DFT results

| crystal | method | remark | migration energy of the Mg–vacancy pair on Ru sites along [12̄10] [eV] | migration energy of the Mg–vacancy pair on Ru sites along [101̄1̄] [eV] | magnesium interstitial or interstitialcy migration barrier in the [12̄10] direction [eV] |
|---|---|---|---|---|---|
| Mg diffusion along the (101̄2)[12̄10] symmetric tilt grain boundary in hcp Ru | DFT-PBEsol | the same calculation in r2SCAN missed its lab check | 2.64 | 3.22 | 1.07 |